- ZnNaSeH (R-3m), neutral V(Na) (next to 6 Se), 32-atom cell, from the pure elements: PET-MAD-S 1.6 (machine-learned potential) defect formation enthalpy ΔH_f 2.52 eV
- GeSi₅ (C2), neutral Ge(Si) (site 1 of 6), 48-atom cell, Ge-rich: DFT-PBEsol defect formation enthalpy ΔH_f 0.03 eV
- Au₃Mg₂Ca₃ (P6₃/mcm), neutral V(Au), 32-atom cell, from the pure elements: DFT-PBEsol defect formation enthalpy ΔH_f 1.62 eV
- CoMnV₆ (P4/mmm), neutral Hᵢ, 32-atom cell, from the pure elements: DFT-PBEsol defect formation enthalpy ΔH_f 0.05 eV
- Al4N2PAs (R3m), neutral As-on-Al antisite (site 4 of 4), 32-atom cell, from the pure elements: DFT (r2SCAN) defect formation enthalpy ΔH_f 3.54 eV
- Pt5ZnAs (P4/mmm), neutral Pt interstitial, 28-atom cell, from the pure elements: r2SCAN+D3(BJ)+SOC (remark: doubtful: it includes the strain energy of another functional's geometry) defect formation enthalpy ΔH_f 2.01 eV
- Ga₃Cu₄PtY₂ (P-4m2), neutral Ga(Y), 30-atom cell, from the pure elements: r2SCAN+SOC (remark: doubtful: it includes the strain energy of another functional's geometry) defect formation enthalpy ΔH_f 3.13 eV
- Cd6SSe2Te3 (Pmm2), neutral S interstitial, 24-atom cell, from the pure elements: DFT (LDA) (remark: doubtful: it includes the strain energy of another functional's geometry) defect formation enthalpy ΔH_f 0.24 eV
- AlPd₄La (Cmmm), neutral V(La), 36-atom cell, from the pure elements: DFT-PBEsol defect formation enthalpy ΔH_f 4.92 eV
- ordered GaP₀.₂₅As₀.₅Sb₀.₂₅ (P-42m), neutral Oᵢ, 32-atom cell, from the pure elements: BLYP (remark: doubtful: it includes the strain energy of another functional's geometry) defect formation enthalpy ΔH_f -1.10 eV
- ordered In₀.₁₂₅Ga₀.₇₅Al₀.₁₂₅N (F-43m), neutral Cuᵢ, 32-atom cell, from the pure elements: DFT (r2SCAN) defect formation enthalpy ΔH_f 4.97 eV
- LuCa₄B₃O₁₀ (Cm), neutral V(B) (site 2 of 2), 36-atom cell, from the pure elements: DFT-PBEsol defect formation enthalpy ΔH_f 8.78 eV